Computed values

According to HSE06 on r2SCAN geometries, an O atom (bonded to 3 In; to 3 In and 1 Ga without the defect; 1.57 Å from the defect) at interstitial H (charge +1; as a hydroxyl; nearest metals In at 2.3 Å, In at 2.5 Å, In at 2.8 Å, In at 2.8 Å and In at 2.8 Å) in amorphous indium gallium oxide with an atomic In:Ga ratio of 2:1 (remark: such values missed their lab check; a learned potential made the glass) has an oxygen-17 quadrupolar coupling C_Q of 3.83 MHz.
At the r²SCAN level, a pair of substitutional ruthenium (replacing copper) and interstitial carbon atoms in tetragonal CuAl$_{2}$ in #140 (θ phase structure, 96-site supercell, 2.39 Å apart, sharing 2 host neighbours, C beside 4 Al) shows an excess relaxation volume of the pair over the two separated defects combined of -2.4 Å³, a largest displacement among the host lattice atoms of 0.34 Å, a q$_{Bader}$(Ru) of -3.19 e, a shortest Ru-Al interatomic distance of 2.54 Å, an off-centre shift of ruthenium relative to its lattice site of 0.17 Å and a q$_{Bader}$(C) of -2.57 e.